First-principles data

A native O interstitial complexed with Ti incorporated on the Ga sublattice in monoclinic Ga2O3 (charge +1, at a 6-fold site of Ga and a 3-fold site of O, C1 symmetry) was studied in RPBE at r2SCAN's lattice, where its d(O–O) at the defect equals 1.507 angstrom.
Within r2SCAN+rVV10, an O atom (bonded to O and Si of the surface) of adsorbed atomic O on a-SiO2 (4.1 Si-CH3/nm²) (coverage 0.69 per nm²) (remark: one small patch, and a learned potential made the glass; at best metastable, as a reacted form is lower; a bond of the surface opens) is found to have an O–O_surf bond length of 1.47 angstrom, an O(adsorbate)-Si(surface) bond distance of 1.69 angstrom and a height above the topmost non-hydrogen atom of the adsorbate-free surface of -1.0 angstrom.
Within HSE06 at r2SCAN's lattice, a native O interstitial complexed with Sn incorporated on the Hf sublattice in monoclinic HfO2 in P2_1/c, monoclinic (charge +1, C1 symmetry) is found to have a d(O–O) at the defect of 1.351 angstrom.
Within r2SCAN, a native O interstitial in zincite (ZnO) (charge 0, C1 but nearly Cs symmetry) is found to have a d(O–O) at the defect of 1.468 angstrom and a net μ_spin of 0 μ_B.
Within r2SCAN+rVV10, an O atom (in HO2; bonded to O, and to Si of the surface; accepting an H bond from O) of reacted O3 (split into OH (with H from the slab, on Si) and HO2 (with H from the slab, on Si)) on H-terminated 4H-SiC(0001) (one H per surface Si) (coverage 1.02 per nm²) (remark: other products may be lower) is found to have a bonded O–O distance of 1.46 angstrom, an O(adsorbate)-Si(surface) bond distance of 1.69 angstrom, a H···A distance as acceptor A in O–H···A of 2.07 angstrom and a height above the topmost non-hydrogen atom of the adsorbate-free surface of 1.6 angstrom.